Relaxed structures from a DFT study of Ge at the coincidence interface of Cu(111) with Al-terminated α-Al2O3(0001)

They can include metastable forms and reference structures, such as a clean host or a free molecule. Learned potentials proposed many of the starting structures, and made any amorphous part.

A periodic cell (Al32Cu94GeO48), relaxed in r2SCAN with the first 29 atoms held:
175
Lattice="8.8491 2.1896 0 -6.3208 6.5688 0 0 0 25.072" pbc="T T T"
O 0.329 1.472 20.946
O -5.209 5.547 20.946
O 1.09 8.306 20.946
O -2.054 2.278 20.986
O 4.766 2.576 20.965
O 2.378 3.343 20.965
O -0.176 3.919 20.971
O -2.837 4.761 20.971
O 4.236 5.027 20.965
O 1.584 5.838 20.986
O -0.777 6.645 20.971
O -3.319 7.209 20.986
Al 1.89 1.812 21.514
Al 6.335 2.918 21.514
Al -1.263 5.108 21.515
Al 3.155 6.215 21.514
Cu -2.489 2.88 23.58
Cu 0.013 2.957 23.582
Cu -3.765 5.079 23.582
Cu 1.279 5.161 23.58
Cu -2.58 7.284 23.58
Cu -0.038 7.289 23.582
Cu 2.517 2.939 23.73
Cu 5.046 2.898 23.73
Cu 3.817 5.109 23.73
Cu 1.235 0.764 23.788
Cu 7.571 2.875 23.788
Cu 2.574 7.307 23.788
Cu -1.263 5.108 23.91
Cu -1.249 2.211 0.65
Cu -3.776 6.54 0.649
Cu 1.236 6.564 0.65
Cu 1.249 2.203 0.691
Cu 3.779 2.181 0.663
Cu 6.316 2.162 0.69
Cu -2.556 4.338 0.688
Cu 0.047 4.369 0.689
Cu 2.532 4.391 0.664
Cu 5.069 4.366 0.664
Cu -1.282 6.609 0.689
Cu 3.817 6.572 0.691
Cu 2.53 8.755 0.733
Cu 2.522 1.444 2.719
Cu 5.048 1.462 2.747
Cu -1.261 3.645 2.728
Cu 1.275 3.641 2.746
Cu 3.791 3.641 2.727
Cu 6.328 3.639 2.719
Cu -2.529 5.824 2.727
Cu -0.008 5.833 2.728
Cu 2.525 5.839 2.719
Cu 5.05 5.82 2.747
Cu 1.257 8.017 2.749
Cu -0.002 1.457 2.75
Cu -5.052 5.827 2.751
Cu 1.262 0.717 4.809
Cu -2.527 2.905 4.79
Cu -0.007 2.909 4.802
Cu 2.525 2.908 4.797
Cu 5.053 2.909 4.799
Cu 7.581 2.91 4.809
Cu -3.795 5.1 4.802
Cu -1.268 5.098 4.798
Cu 1.261 5.104 4.789
Cu 3.787 5.098 4.797
Cu -2.538 7.284 4.79
Cu -0.003 7.284 4.803
Cu 2.522 7.287 4.809
Cu -0.008 4.363 6.849
Cu -1.271 6.556 6.85
Cu -1.279 2.172 6.884
Cu 1.254 2.176 6.864
Cu 3.77 2.174 6.854
Cu 6.315 2.173 6.865
Cu -2.538 4.366 6.85
Cu 2.529 4.378 6.855
Cu 5.058 4.352 6.855
Cu 1.262 6.55 6.883
Cu -3.8 6.562 6.886
Cu 3.786 6.557 6.865
Cu 2.521 8.744 6.874
Cu -0.01 1.432 8.933
Cu 5.007 1.454 8.885
Cu -1.297 3.647 8.913
Cu 3.783 3.63 8.907
Cu 1.288 3.663 8.884
Cu -5.071 5.826 8.936
Cu -2.513 5.833 8.917
Cu -0.013 5.793 8.914
Cu 5.057 5.78 8.885
Cu 1.262 8.014 8.936
Cu 2.497 1.454 8.986
Cu 6.314 3.607 8.988
Cu 2.539 5.835 8.983
Cu 0.057 2.979 10.83
Cu -3.765 4.99 10.841
Cu -0.114 7.29 10.837
Cu 5.026 2.834 11.019
Cu 2.477 2.949 11.019
Cu 3.844 5.099 11.011
Cu 1.217 0.71 11.093
Cu -2.504 2.878 11.08
Cu 7.594 2.865 11.098
Cu -1.277 5.084 11.082
Cu 1.252 5.129 11.081
Cu -2.571 7.258 11.076
Cu 2.54 7.31 11.087
Cu -0.825 2.388 12.827
Cu -3.833 6.074 12.83
Cu 0.867 6.844 12.828
Ge 3.795 3.644 12.96
Al -3.109 3.404 13.553
Al 1.136 4.358 13.555
Al -6.319 6.566 13.604
Al -1.813 7.556 13.55
O 3.423 2.273 14.259
O 0.773 2.851 14.319
O 5.168 4.011 14.261
O -4.233 4.47 14.32
O 2.792 4.654 14.261
O -0.329 7.997 14.319
O -1.062 1.154 14.375
O -1.605 3.615 14.376
O 0.2 5.556 14.377
O -2.383 6.148 14.376
O -4.785 6.908 14.374
O 2.059 7.256 14.373
Al 1.887 1.831 15.282
Al 6.319 2.903 15.283
Al -1.263 5.106 15.325
Al 3.175 6.206 15.283
Al -0.633 2.552 15.624
Al -3.79 5.839 15.624
Al 0.634 6.93 15.624
Al 3.794 3.648 15.726
O 2.889 0.824 16.521
O 0.524 1.489 16.547
O 7.298 1.894 16.547
O 4.946 2.568 16.524
O 2.283 3.189 16.524
O 6.691 4.276 16.521
O 4.152 5.185 16.524
O 1.801 5.842 16.521
O 3.56 7.558 16.547
O -0.284 4.078 16.559
O -2.643 4.774 16.559
O -0.861 6.469 16.56
Al -3.151 3.288 17.471
Al 1.257 4.382 17.471
Al -6.32 6.567 17.454
Al -1.895 7.652 17.471
Al 1.892 1.818 17.911
Al 6.329 2.916 17.911
Al -1.263 5.108 17.922
Al 3.16 6.209 17.911
O -0.971 1.042 18.752
O 3.451 2.133 18.753
O 0.857 3.018 18.757
O -1.776 3.606 18.767
O 5.277 4.109 18.754
O -4.133 4.316 18.757
O 2.653 4.702 18.753
O 0.294 5.415 18.767
O -2.307 6.302 18.767
O -4.93 6.888 18.752
O 2.112 7.393 18.752
O -0.513 7.988 18.757
Al -0.633 2.554 19.811
Al 3.793 3.648 19.818
Al -3.79 5.839 19.811
Al 0.634 6.931 19.811
Al 4.432 1.1 20.047
Al 1.267 4.37 20.047
Al 5.681 5.475 20.047
Al -6.32 6.568 20.029

A slab (Al32Cu94GeO48), relaxed in r2SCAN with the first 29 atoms held:
175
Lattice="8.8491 2.1896 0 -6.3208 6.5688 0 0 0 36.88" pbc="T T F"
O 0.33 1.472 13.375
O -2.054 2.278 13.415
O 4.767 2.576 13.393
O 2.378 3.343 13.393
O -0.175 3.919 13.4
O -2.837 4.761 13.4
O 4.237 5.027 13.393
O -5.208 5.547 13.375
O 1.584 5.838 13.415
O -0.777 6.645 13.4
O -3.318 7.209 13.415
O 1.09 8.306 13.375
Al 1.89 1.812 13.943
Al 6.336 2.918 13.943
Al -1.263 5.108 13.944
Al 3.155 6.215 13.943
Cu -2.489 2.88 16.008
Cu 0.013 2.957 16.011
Cu -3.764 5.079 16.011
Cu 1.28 5.161 16.008
Cu -2.579 7.284 16.008
Cu -0.038 7.289 16.011
Cu 1.235 0.764 16.216
Cu 2.517 2.939 16.158
Cu 5.047 2.898 16.158
Cu 7.571 2.875 16.216
Cu 3.818 5.109 16.158
Cu 2.575 7.307 16.216
Cu -1.263 5.108 16.338
Al -3.159 3.283 6.5
Al 1.266 4.379 6.5
Al -6.319 6.568 6.5
Al -1.895 7.663 6.5
O -1.109 1.205 6.765
O 3.316 2.3 6.766
O 0.777 2.816 6.766
O -1.56 3.643 6.767
O 5.201 3.909 6.766
O -4.268 4.489 6.766
O 2.865 4.737 6.766
O 0.155 5.583 6.767
O -2.383 6.099 6.767
O -4.721 6.927 6.765
O 2.041 7.194 6.765
O -0.297 8.021 6.766
Al 1.898 1.824 7.717
Al 6.322 2.919 7.717
Al -1.263 5.108 7.719
Al 3.162 6.203 7.717
Al -0.631 2.554 7.953
Al 3.794 3.649 7.954
Al -3.791 5.838 7.953
Al 0.633 6.933 7.954
O 2.886 0.793 8.973
O 0.511 1.485 8.971
O 7.309 1.888 8.971
O 4.935 2.58 8.974
O 2.298 3.195 8.974
O -0.277 4.077 8.975
O 6.721 4.29 8.973
O -2.649 4.77 8.975
O 4.149 5.171 8.974
O 1.775 5.863 8.973
O -0.863 6.478 8.975
O 3.562 7.573 8.971
Al -3.159 3.284 9.878
Al 1.265 4.378 9.878
Al -6.319 6.568 9.872
Al -1.894 7.663 9.878
Al 1.899 1.825 10.302
Al 6.321 2.919 10.302
Al -1.263 5.108 10.305
Al 3.162 6.201 10.303
O -0.982 1.035 11.193
O 3.445 2.126 11.203
O 0.86 3.013 11.195
O -1.775 3.619 11.204
O 5.287 4.108 11.203
O -4.139 4.317 11.195
O 2.65 4.712 11.203
O 0.284 5.409 11.204
O -2.297 6.297 11.204
O -4.931 6.902 11.193
O 2.124 7.388 11.193
O -0.51 7.995 11.195
Al -0.633 2.554 12.204
Al 3.794 3.649 12.213
Al -3.79 5.84 12.204
Al 0.634 6.931 12.204
Al -6.319 6.568 12.437
Al 4.432 1.099 12.451
Al 1.266 4.371 12.451
Al 5.683 5.476 12.451
Cu -1.25 2.212 18.144
Cu -3.775 6.539 18.142
Cu 1.236 6.562 18.143
Cu 1.248 2.202 18.186
Cu 3.776 2.178 18.159
Cu 6.316 2.161 18.186
Cu -2.558 4.338 18.183
Cu 0.048 4.366 18.184
Cu 2.533 4.393 18.16
Cu 5.072 4.362 18.161
Cu -1.279 6.608 18.185
Cu 3.816 6.57 18.186
Cu 2.529 8.754 18.233
Cu 2.521 1.438 20.218
Cu -0.003 1.455 20.246
Cu 5.046 1.458 20.243
Cu -1.263 3.642 20.221
Cu 1.276 3.64 20.243
Cu 3.792 3.637 20.221
Cu 6.33 3.636 20.219
Cu -5.051 5.825 20.245
Cu -2.527 5.823 20.222
Cu -0.006 5.827 20.223
Cu 2.523 5.836 20.219
Cu 5.051 5.814 20.242
Cu 1.258 8.012 20.245
Cu 1.258 0.715 22.306
Cu -2.528 2.902 22.296
Cu -0.005 2.912 22.292
Cu 2.527 2.901 22.294
Cu 5.054 2.91 22.294
Cu 7.582 2.903 22.306
Cu -3.791 5.091 22.291
Cu -1.269 5.094 22.294
Cu 1.258 5.1 22.296
Cu 3.782 5.093 22.293
Cu -2.537 7.279 22.296
Cu -0.011 7.28 22.291
Cu 2.524 7.286 22.306
Cu -1.262 2.172 24.365
Cu 1.251 2.175 24.357
Cu 3.786 2.17 24.356
Cu 6.311 2.165 24.355
Cu -2.533 4.36 24.362
Cu -0.01 4.365 24.362
Cu 2.518 4.36 24.358
Cu 5.047 4.364 24.357
Cu -3.806 6.54 24.365
Cu -1.276 6.546 24.362
Cu 1.25 6.56 24.365
Cu 3.79 6.553 24.357
Cu 2.52 8.74 24.383
Cu 2.511 1.432 26.399
Cu 5.05 1.427 26.42
Cu -1.267 3.621 26.425
Cu 1.246 3.623 26.421
Cu 3.781 3.623 26.414
Cu 6.314 3.618 26.401
Cu -5.074 5.809 26.449
Cu -2.546 5.808 26.424
Cu -0.011 5.822 26.425
Cu 2.519 5.821 26.401
Cu 5.049 5.821 26.421
Cu 1.252 8.011 26.449
Cu -0.003 1.432 26.45
Cu 1.246 0.693 28.517
Cu 5.038 2.848 28.451
Cu -2.515 2.917 28.456
Cu -0.026 2.881 28.515
Cu 2.486 2.913 28.451
Cu 7.583 2.888 28.519
Cu -3.805 5.097 28.515
Cu -1.275 5.079 28.468
Cu 1.218 5.087 28.458
Cu 3.821 5.093 28.452
Cu -2.529 7.233 28.455
Cu 0.005 7.261 28.513
Cu 2.514 7.278 28.516
Cu 2.643 1.521 30.363
Cu 6.159 3.684 30.364
Cu 2.539 5.655 30.364
Ge 3.776 3.619 30.57

A slab (Al32Cu94GeO48), relaxed in r2SCAN with the first 29 atoms held:
175
Lattice="8.8491 2.1896 0 -6.3208 6.5688 0 0 0 36.88" pbc="T T F"
O 0.33 1.472 13.375
O -2.054 2.278 13.415
O 4.767 2.576 13.393
O 2.378 3.343 13.393
O -0.175 3.919 13.4
O -2.837 4.761 13.4
O 4.237 5.027 13.393
O -5.208 5.547 13.375
O 1.584 5.838 13.415
O -0.777 6.645 13.4
O -3.318 7.209 13.415
O 1.09 8.306 13.375
Al 1.89 1.812 13.943
Al 6.336 2.918 13.943
Al -1.263 5.108 13.944
Al 3.155 6.215 13.943
Cu -2.489 2.88 16.008
Cu 0.013 2.957 16.011
Cu -3.764 5.079 16.011
Cu 1.28 5.161 16.008
Cu -2.579 7.284 16.008
Cu -0.038 7.289 16.011
Cu 1.235 0.764 16.216
Cu 2.517 2.939 16.158
Cu 5.047 2.898 16.158
Cu 7.571 2.875 16.216
Cu 3.818 5.109 16.158
Cu 2.575 7.307 16.216
Cu -1.263 5.108 16.338
Al -3.159 3.283 6.5
Al 1.266 4.379 6.5
Al -6.319 6.568 6.5
Al -1.895 7.663 6.5
O -1.109 1.205 6.766
O 3.316 2.299 6.766
O 0.777 2.815 6.766
O -1.56 3.643 6.768
O 5.201 3.909 6.766
O -4.268 4.488 6.767
O 2.864 4.737 6.766
O 0.155 5.583 6.768
O -2.383 6.099 6.768
O -4.72 6.927 6.766
O 2.041 7.194 6.766
O -0.297 8.021 6.766
Al 1.898 1.824 7.718
Al 6.322 2.919 7.718
Al -1.263 5.108 7.72
Al 3.162 6.203 7.718
Al -0.631 2.554 7.954
Al 3.794 3.649 7.955
Al -3.791 5.838 7.954
Al 0.633 6.933 7.954
O 2.886 0.793 8.974
O 0.512 1.485 8.972
O 7.309 1.888 8.972
O 4.935 2.58 8.975
O 2.298 3.195 8.975
O -0.276 4.077 8.976
O 6.721 4.29 8.974
O -2.649 4.77 8.976
O 4.149 5.171 8.975
O 1.775 5.863 8.974
O -0.863 6.478 8.976
O 3.561 7.573 8.972
Al -3.159 3.284 9.879
Al 1.265 4.378 9.879
Al -6.319 6.568 9.873
Al -1.894 7.663 9.879
Al 1.899 1.825 10.303
Al 6.32 2.919 10.303
Al -1.263 5.108 10.306
Al 3.162 6.201 10.303
O -0.982 1.035 11.194
O 3.445 2.126 11.204
O 0.86 3.013 11.196
O -1.775 3.618 11.204
O 5.287 4.108 11.204
O -4.139 4.317 11.196
O 2.65 4.712 11.204
O 0.284 5.409 11.204
O -2.297 6.297 11.204
O -4.931 6.902 11.194
O 2.124 7.388 11.194
O -0.51 7.995 11.196
Al -0.633 2.554 12.204
Al 3.794 3.648 12.213
Al -3.79 5.84 12.204
Al 0.634 6.931 12.204
Al -6.319 6.568 12.437
Al 4.433 1.099 12.451
Al 1.266 4.37 12.451
Al 5.683 5.477 12.451
Cu -1.25 2.212 18.146
Cu -3.776 6.538 18.142
Cu 1.235 6.562 18.14
Cu 1.247 2.202 18.184
Cu 3.776 2.178 18.158
Cu 6.314 2.161 18.185
Cu -2.559 4.336 18.182
Cu 0.046 4.366 18.185
Cu 2.531 4.392 18.16
Cu 5.071 4.362 18.159
Cu -1.281 6.607 18.187
Cu 3.815 6.569 18.185
Cu 2.527 8.755 18.234
Cu 2.518 1.44 20.213
Cu -0.004 1.457 20.249
Cu 5.046 1.458 20.242
Cu -1.264 3.644 20.226
Cu 1.274 3.638 20.243
Cu 3.789 3.637 20.219
Cu 6.328 3.636 20.215
Cu -5.053 5.823 20.244
Cu -2.53 5.819 20.221
Cu -0.007 5.829 20.222
Cu 2.519 5.837 20.217
Cu 5.048 5.815 20.242
Cu 1.256 8.01 20.244
Cu 1.256 0.714 22.301
Cu -2.531 2.902 22.291
Cu -0.007 2.913 22.299
Cu 2.524 2.901 22.292
Cu 5.05 2.909 22.29
Cu 7.577 2.905 22.302
Cu -3.797 5.09 22.298
Cu -1.268 5.098 22.297
Cu 1.255 5.101 22.296
Cu 3.777 5.095 22.29
Cu -2.541 7.276 22.281
Cu -0.013 7.281 22.297
Cu 2.52 7.285 22.307
Cu 3.785 2.161 24.34
Cu 5.041 4.363 24.344
Cu -1.27 2.172 24.367
Cu 1.248 2.171 24.356
Cu 6.307 2.169 24.358
Cu -2.529 4.361 24.353
Cu -0.012 4.368 24.369
Cu 2.512 4.357 24.356
Cu -3.807 6.545 24.366
Cu -1.286 6.554 24.365
Cu 1.247 6.56 24.369
Cu 3.784 6.552 24.363
Cu 2.517 8.745 24.375
Cu -0.011 1.436 26.448
Cu 2.511 1.437 26.399
Cu 5.044 1.432 26.427
Cu -1.267 3.622 26.43
Cu 1.24 3.624 26.424
Cu 3.782 3.612 26.392
Cu 6.298 3.625 26.404
Cu -5.079 5.812 26.444
Cu -2.552 5.807 26.428
Cu -0.017 5.827 26.424
Cu 2.511 5.815 26.405
Cu 5.06 5.822 26.398
Cu 1.252 8.013 26.446
Cu 2.473 2.906 28.45
Cu 3.84 5.093 28.398
Cu 1.238 0.697 28.498
Cu 5.038 2.843 28.464
Cu -2.522 2.916 28.46
Cu -0.033 2.885 28.525
Cu 7.578 2.89 28.5
Cu -3.811 5.094 28.52
Cu -1.283 5.079 28.462
Cu 1.211 5.079 28.488
Cu -2.533 7.238 28.457
Cu -0.011 7.263 28.512
Cu 2.51 7.284 28.537
Cu 2.616 1.493 30.341
Cu 6.21 3.665 30.341
Cu 3.763 3.647 30.402
Ge 2.6 5.728 30.377

A slab (Al32Cu95GeO48), relaxed in r2SCAN with the first 29 atoms held:
176
Lattice="8.8491 2.1896 0 -6.3208 6.5688 0 0 0 36.88" pbc="T T F"
O 0.33 1.472 13.375
O -2.054 2.278 13.415
O 4.767 2.576 13.393
O 2.378 3.343 13.393
O -0.175 3.919 13.4
O -2.837 4.761 13.4
O 4.237 5.027 13.393
O -5.208 5.547 13.375
O 1.584 5.838 13.415
O -0.777 6.645 13.4
O -3.318 7.209 13.415
O 1.09 8.306 13.375
Al 1.89 1.812 13.943
Al 6.336 2.918 13.943
Al -1.263 5.108 13.944
Al 3.155 6.215 13.943
Cu -2.489 2.88 16.008
Cu 0.013 2.957 16.011
Cu -3.764 5.079 16.011
Cu 1.28 5.161 16.008
Cu -2.579 7.284 16.008
Cu -0.038 7.289 16.011
Cu 1.235 0.764 16.216
Cu 2.517 2.939 16.158
Cu 5.047 2.898 16.158
Cu 7.571 2.875 16.216
Cu 3.818 5.109 16.158
Cu 2.575 7.307 16.216
Cu -1.263 5.108 16.338
Al -3.158 3.283 6.5
Al 1.266 4.379 6.5
Al -6.319 6.568 6.5
Al -1.895 7.663 6.5
O -1.109 1.205 6.766
O 3.316 2.299 6.767
O 0.777 2.815 6.767
O -1.56 3.643 6.768
O 5.201 3.91 6.767
O -4.268 4.488 6.767
O 2.864 4.737 6.767
O 0.156 5.583 6.768
O -2.383 6.099 6.768
O -4.72 6.927 6.766
O 2.041 7.194 6.766
O -0.297 8.021 6.767
Al 1.898 1.824 7.718
Al 6.322 2.919 7.718
Al -1.263 5.108 7.72
Al 3.162 6.203 7.718
Al -0.631 2.554 7.954
Al 3.794 3.649 7.955
Al -3.791 5.838 7.954
Al 0.633 6.933 7.954
O 2.886 0.793 8.974
O 0.512 1.485 8.972
O 7.309 1.888 8.972
O 4.935 2.58 8.975
O 2.298 3.195 8.975
O -0.276 4.077 8.976
O 6.721 4.29 8.974
O -2.649 4.77 8.976
O 4.149 5.171 8.975
O 1.775 5.863 8.974
O -0.863 6.478 8.976
O 3.562 7.573 8.972
Al -3.159 3.284 9.879
Al 1.265 4.378 9.879
Al -6.319 6.568 9.873
Al -1.894 7.663 9.879
Al 1.899 1.825 10.303
Al 6.321 2.919 10.303
Al -1.263 5.108 10.306
Al 3.163 6.201 10.303
O -0.982 1.035 11.194
O 3.445 2.126 11.204
O 0.86 3.013 11.196
O -1.775 3.619 11.204
O 5.287 4.108 11.203
O -4.139 4.317 11.196
O 2.65 4.712 11.203
O 0.284 5.409 11.204
O -2.297 6.297 11.204
O -4.931 6.902 11.194
O 2.124 7.388 11.194
O -0.509 7.995 11.196
Al -0.633 2.554 12.204
Al 3.794 3.649 12.213
Al -3.789 5.84 12.204
Al 0.634 6.931 12.204
Al -6.319 6.568 12.437
Al 4.433 1.099 12.451
Al 1.266 4.37 12.451
Al 5.683 5.476 12.451
Cu -1.249 2.212 18.143
Cu -3.775 6.539 18.141
Cu 1.237 6.562 18.141
Cu 1.249 2.203 18.184
Cu 3.778 2.179 18.159
Cu 6.316 2.162 18.183
Cu -2.556 4.337 18.187
Cu 0.049 4.367 18.185
Cu 2.532 4.392 18.16
Cu 5.071 4.364 18.16
Cu -1.28 6.609 18.186
Cu 3.817 6.571 18.185
Cu 2.53 8.754 18.236
Cu 2.522 1.438 20.213
Cu 0 1.46 20.246
Cu 5.048 1.461 20.241
Cu -1.258 3.643 20.226
Cu 1.275 3.638 20.247
Cu 3.791 3.639 20.219
Cu 6.332 3.638 20.214
Cu -5.047 5.825 20.247
Cu -2.526 5.822 20.224
Cu -0.007 5.83 20.224
Cu 2.522 5.837 20.213
Cu 5.05 5.817 20.243
Cu 1.256 8.011 20.242
Cu 1.264 0.718 22.305
Cu -2.525 2.905 22.286
Cu -0.002 2.911 22.309
Cu 2.53 2.898 22.289
Cu 5.052 2.914 22.288
Cu 7.583 2.907 22.299
Cu -3.788 5.091 22.3
Cu -1.265 5.094 22.303
Cu 1.258 5.1 22.289
Cu 3.78 5.095 22.289
Cu -2.533 7.282 22.288
Cu -0.011 7.284 22.297
Cu 2.524 7.286 22.297
Cu 6.31 2.178 24.347
Cu 2.515 4.354 24.343
Cu 5.048 4.369 24.344
Cu 3.789 6.556 24.349
Cu -1.269 2.173 24.37
Cu 1.263 2.176 24.371
Cu 3.787 2.168 24.353
Cu -2.527 4.354 24.37
Cu -0.003 4.364 24.381
Cu -1.276 6.549 24.367
Cu -3.795 6.551 24.364
Cu 1.249 6.555 24.354
Cu 2.526 8.743 24.365
Cu 0.011 1.436 26.433
Cu 2.519 1.429 26.44
Cu 5.055 1.438 26.41
Cu -1.272 3.613 26.448
Cu 1.264 3.625 26.442
Cu 3.78 3.624 26.397
Cu 6.307 3.636 26.417
Cu -5.058 5.822 26.431
Cu -2.538 5.806 26.428
Cu -0.008 5.832 26.438
Cu 2.516 5.812 26.374
Cu 5.043 5.816 26.412
Cu 1.246 8.019 26.406
Cu 5.042 2.898 28.427
Cu 3.739 5.091 28.427
Cu 2.483 7.239 28.398
Cu -2.535 2.915 28.52
Cu 0.004 2.905 28.494
Cu 2.502 2.886 28.499
Cu 7.604 2.944 28.456
Cu -3.767 5.073 28.491
Cu -1.257 5.08 28.473
Cu 1.243 5.078 28.473
Cu -2.533 7.232 28.458
Cu -0.011 7.273 28.536
Cu 1.284 0.708 28.61
Cu 3.888 2.115 30.363
Cu 6.318 2.373 30.44
Cu 4.862 4.362 30.387
Cu 3.722 6.559 30.364
Ge 2.363 8.557 30.449

A slab (Al32Cu94GeO48), relaxed in r2SCAN with the first 29 atoms held:
175
Lattice="8.8491 2.1896 0 -6.3208 6.5688 0 0 0 36.88" pbc="T T F"
O 0.33 1.472 13.375
O -2.054 2.278 13.415
O 4.767 2.576 13.393
O 2.378 3.343 13.393
O -0.175 3.919 13.4
O -2.837 4.761 13.4
O 4.237 5.027 13.393
O -5.208 5.547 13.375
O 1.584 5.838 13.415
O -0.777 6.645 13.4
O -3.318 7.209 13.415
O 1.09 8.306 13.375
Al 1.89 1.812 13.943
Al 6.336 2.918 13.943
Al -1.263 5.108 13.944
Al 3.155 6.215 13.943
Cu -2.489 2.88 16.008
Cu 0.013 2.957 16.011
Cu -3.764 5.079 16.011
Cu 1.28 5.161 16.008
Cu -2.579 7.284 16.008
Cu -0.038 7.289 16.011
Cu 1.235 0.764 16.216
Cu 2.517 2.939 16.158
Cu 5.047 2.898 16.158
Cu 7.571 2.875 16.216
Cu 3.818 5.109 16.158
Cu 2.575 7.307 16.216
Cu -1.263 5.108 16.338
Al -3.159 3.283 6.499
Al 1.266 4.379 6.499
Al -6.319 6.568 6.499
Al -1.895 7.663 6.499
O -1.109 1.205 6.765
O 3.316 2.299 6.765
O 0.777 2.815 6.765
O -1.56 3.643 6.766
O 5.201 3.91 6.765
O -4.268 4.489 6.766
O 2.864 4.737 6.765
O 0.155 5.583 6.766
O -2.383 6.099 6.766
O -4.72 6.927 6.765
O 2.041 7.194 6.765
O -0.297 8.021 6.766
Al 1.898 1.824 7.717
Al 6.322 2.919 7.717
Al -1.263 5.108 7.719
Al 3.162 6.203 7.717
Al -0.631 2.554 7.953
Al 3.794 3.649 7.953
Al -3.791 5.838 7.953
Al 0.633 6.933 7.953
O 2.886 0.793 8.973
O 0.512 1.485 8.971
O 7.309 1.888 8.971
O 4.935 2.58 8.974
O 2.298 3.195 8.974
O -0.276 4.077 8.975
O 6.721 4.29 8.973
O -2.649 4.77 8.975
O 4.149 5.171 8.974
O 1.775 5.863 8.973
O -0.863 6.478 8.975
O 3.561 7.573 8.971
Al -3.159 3.284 9.878
Al 1.265 4.378 9.878
Al -6.319 6.568 9.872
Al -1.894 7.663 9.878
Al 1.899 1.825 10.302
Al 6.321 2.919 10.302
Al -1.263 5.108 10.305
Al 3.163 6.201 10.302
O -0.982 1.035 11.193
O 3.445 2.126 11.203
O 0.86 3.013 11.195
O -1.775 3.618 11.204
O 5.287 4.108 11.203
O -4.139 4.317 11.195
O 2.65 4.712 11.203
O 0.284 5.409 11.204
O -2.297 6.297 11.204
O -4.931 6.902 11.193
O 2.124 7.388 11.193
O -0.51 7.995 11.195
Al -0.633 2.554 12.204
Al 3.794 3.649 12.213
Al -3.79 5.84 12.204
Al 0.634 6.931 12.204
Al -6.319 6.568 12.437
Al 4.433 1.099 12.451
Al 1.266 4.371 12.451
Al 5.683 5.476 12.451
Cu -1.249 2.21 18.143
Cu -3.776 6.536 18.143
Cu 1.237 6.56 18.142
Cu 1.249 2.2 18.185
Cu 3.778 2.176 18.157
Cu 6.315 2.16 18.183
Cu -2.557 4.336 18.184
Cu 0.048 4.366 18.184
Cu 2.532 4.391 18.16
Cu 5.071 4.362 18.159
Cu -1.28 6.606 18.186
Cu 3.816 6.568 18.185
Cu 2.53 8.752 18.235
Cu 2.522 1.435 20.214
Cu 0 1.455 20.247
Cu 5.046 1.456 20.243
Cu -1.258 3.64 20.223
Cu 1.275 3.636 20.243
Cu 3.792 3.636 20.218
Cu 6.33 3.633 20.213
Cu -5.05 5.821 20.249
Cu -2.527 5.818 20.225
Cu -0.007 5.827 20.226
Cu 2.524 5.835 20.216
Cu 5.05 5.815 20.242
Cu 1.257 8.007 20.243
Cu 1.262 0.711 22.308
Cu -2.524 2.9 22.279
Cu 0 2.907 22.303
Cu 2.529 2.895 22.287
Cu 5.055 2.906 22.29
Cu 7.584 2.899 22.297
Cu -3.79 5.088 22.301
Cu -1.265 5.089 22.301
Cu 1.261 5.096 22.289
Cu 3.784 5.092 22.292
Cu -2.538 7.272 22.293
Cu -0.011 7.278 22.297
Cu 2.523 7.28 22.306
Cu 3.787 2.16 24.345
Cu 2.517 4.353 24.347
Cu 5.054 4.359 24.34
Cu -1.268 2.162 24.358
Cu 1.263 2.169 24.365
Cu 6.316 2.164 24.353
Cu -2.528 4.345 24.362
Cu 0.001 4.359 24.37
Cu -3.804 6.537 24.38
Cu -1.278 6.534 24.368
Cu 1.244 6.549 24.363
Cu 3.79 6.549 24.364
Cu 2.523 8.732 24.381
Cu 0.012 1.44 26.426
Cu 2.532 1.432 26.421
Cu 5.055 1.415 26.401
Cu -1.26 3.603 26.427
Cu 1.266 3.632 26.445
Cu 3.778 3.614 26.385
Cu 6.31 3.62 26.407
Cu -2.543 5.78 26.434
Cu 2.499 5.823 26.386
Cu 5.067 5.808 26.409
Cu 1.248 8.007 26.439
Cu -5.069 5.809 26.469
Cu -0.015 5.821 26.451
Cu 3.773 5.101 28.343
Cu 5.036 2.868 28.395
Cu -2.545 7.189 28.438
Cu 1.292 0.705 28.535
Cu -2.529 2.879 28.544
Cu 2.504 2.892 28.537
Cu 7.632 2.916 28.476
Cu -3.825 5.049 28.537
Cu -1.279 5.059 28.495
Cu 1.245 5.098 28.535
Cu -0.007 7.266 28.549
Cu 2.489 7.304 28.512
Ge 0 2.901 28.654
Cu 3.884 2.025 30.348
Cu 2.785 5.77 30.336
Cu 6.281 2.372 30.366
Cu 4.739 4.29 30.353
